At the SevenNet-0 (machine-learned potential) level, CoNiW2P4 (P-3m1) shows a lowest zone-center optical phonon frequency (negative if imaginary) of 65.13 cm⁻¹.
At the SevenNet-0 (machine-learned potential) level, ordered TiP0.25Sb0.625As0.125 (Fmm2) (remark: doubtful: it relaxed to a cell whose proportions differ from the given one's by over 8%) shows a lowest zone-center optical phonon frequency (negative if imaginary) of 43.55 cm⁻¹.
At the vdW-DF2 level, BiSbTe (Pnma) shows a lowest zone-center optical phonon frequency (negative if imaginary) of 18.44 cm⁻¹.
According to rVV10, C4H11NO2Te (Pmn2_1) has a lowest zone-center optical phonon frequency (negative if imaginary) of 22.88 cm⁻¹.
At the PET-MAD-S 1.6 (machine-learned potential) level, HfIrIn5 (P4/mmm) shows a lowest zone-center optical phonon frequency (negative if imaginary) of 70.11 cm⁻¹.
According to PET-OMAD-S (machine-learned potential), BeHgZn3Te5 (Imm2) has a lowest zone-center optical phonon frequency (negative if imaginary) of 21.65 cm⁻¹.
At the EAM (force field) level, Ni5Ag4 (I4/m) shows a lowest zone-center optical phonon frequency (negative if imaginary) of -38.58 cm⁻¹.
According to PET-MAD-S 1.6 (machine-learned potential), Ag2CuSbTe4 (I-4) has a lowest zone-center optical phonon frequency (negative if imaginary) of 20.05 cm⁻¹.
According to PBEsol, Hf2FeIr2NiAl2 (P-4m2) has a lowest zone-center optical phonon frequency (negative if imaginary) of 94.82 cm⁻¹.
At the SevenNet-0 (machine-learned potential) level, Ga3Al2N2As3 (Cm) shows a lowest zone-center optical phonon frequency (negative if imaginary) of 58.37 cm⁻¹.
At the Stillinger-Weber (force field) level, ordered Cd0.75Zn0.25S0.5Te0.5 (Pm) shows a lowest zone-center optical phonon frequency (negative if imaginary) of 70.70 cm⁻¹.
According to SevenNet-0+D3(BJ) (machine-learned potential), Pb2AlTaO6 (Fm-3m) has a lowest zone-center optical phonon frequency (negative if imaginary) of -32.44 cm⁻¹.
According to PET-OMAD-S (machine-learned potential), SrY2Se4 (P2/m) has a lowest zone-center optical phonon frequency (negative if imaginary) of 60.56 cm⁻¹.
According to PET-MAD-S 1.6 (machine-learned potential), AgCu2SbS4 (I-42m) has a lowest zone-center optical phonon frequency (negative if imaginary) of 45.52 cm⁻¹.
According to rVV10, Pd3Ta2S8 (P-3m1) has a lowest zone-center optical phonon frequency (negative if imaginary) of 67.37 cm⁻¹.
According to rVV10, C5FeSe5 (C2/c) has a lowest zone-center optical phonon frequency (negative if imaginary) of 19.02 cm⁻¹.
According to PET-OMAD-S (machine-learned potential), Ba4N2HCl (R-3m) has a lowest zone-center optical phonon frequency (negative if imaginary) of 25.61 cm⁻¹.
At the PET-OMAD-S (machine-learned potential) level, CaAg6Si2 (P4/mmm) shows a lowest zone-center optical phonon frequency (negative if imaginary) of 75.79 cm⁻¹.
According to PET-MAD-S 1.6 (machine-learned potential), ordered Mg0.25Hg0.75S0.5Se0.5 (R3m) has a lowest zone-center optical phonon frequency (negative if imaginary) of -109.5 cm⁻¹.
At the PBEsol level, CsCrO2 (Fd-3m) shows a lowest zone-center optical phonon frequency (negative if imaginary) of -149.2 cm⁻¹.
According to PET-MAD-S 1.6 (machine-learned potential), Sn3P2Se6 (P-3) has a lowest zone-center optical phonon frequency (negative if imaginary) of 44.08 cm⁻¹.
At the HSE06 level, WRu4 (I4/m) shows a lowest zone-center optical phonon frequency (negative if imaginary) of 118.0 cm⁻¹.
According to HISS, Ti3AsO2 (P-3m1) has a lowest zone-center optical phonon frequency (negative if imaginary) of 119.1 cm⁻¹.
At the LDA level, TiMnSe8 (P422) shows a lowest zone-center optical phonon frequency (negative if imaginary) of -143.9 cm⁻¹.
At the PBEsol level, Zn5Ir6Al (Immm) shows a lowest zone-center optical phonon frequency (negative if imaginary) of 49.61 cm⁻¹.
According to PET-OMat-S (machine-learned potential), Ta3W2Si3 (Imm2) has a lowest zone-center optical phonon frequency (negative if imaginary) of 41.52 cm⁻¹.
At the PBEsol level, La4AsTe7 (P-4m2) shows a lowest zone-center optical phonon frequency (negative if imaginary) of 31.47 cm⁻¹.
At the PBEsol level, Ca2AuO2Cl (R-3m) shows a lowest zone-center optical phonon frequency (negative if imaginary) of 74.35 cm⁻¹, an ε_∞ (isotropic average) of 4.231, a directionally averaged long-wavelength refractive index of 2.057 and a birefringence Δn (n_e − n_o) of -0.095.
At the PBEsol level, BaCrPO6 (P312) shows a lowest zone-center optical phonon frequency (negative if imaginary) of 97.18 cm⁻¹.
At the PBEsol level, Zn3FeS4 (I-42m) shows a lowest zone-center optical phonon frequency (negative if imaginary) of 90.91 cm⁻¹.
According to HSE06, Au2PdIn (I4/mmm) has a lowest zone-center optical phonon frequency (negative if imaginary) of 52.87 cm⁻¹.
According to PET-OMat-S (machine-learned potential), silicon (Si) (C2/m) has a lowest zone-center optical phonon frequency (negative if imaginary) of 105.2 cm⁻¹.